DFT results

| Compound | System | Method | Result |
|---|---|---|---|
| cubic diamond (C) | O–Sn defect pair (O_{C}–Sn_{C}), charge -1, spin 1/2, about C1 symmetry, nucleus: C with 1 O at 1.30 Å and 3 C at 1.50 to 1.55 Å, 3.06 Å from the atom with the most spin | DD-PBE0 on HSE06 geometries | isotropic HFCC for ¹³C 28.0 MHz; axial component b of the carbon-13 hyperfine tensor (A∥ = a + 2b) 5.21 MHz; spin-up minus spin-down electron count in the atom's Voronoi cell 0.035 electrons |
| 4H-SiC | C–N defect pair (C_{Si}–N_{C}), 4H polytype, charge 0, spin 1/2, on the hexagonal site of C and the quasi-cubic site of Si, about Cs symmetry, nucleus: C with 3 C at 1.57 Å, part of the defect and with the most spin | HSE06 | isotropic HFCC for ¹³C 109 MHz; axial component b of the carbon-13 hyperfine tensor (A∥ = a + 2b) 62.2 MHz; spin-up minus spin-down electron count in the atom's Voronoi cell 0.586 electrons; atomic s spin population ρs (PAW sphere) 0.027 electrons; p contribution to the site's PAW-sphere spin magnetisation 0.339 electrons |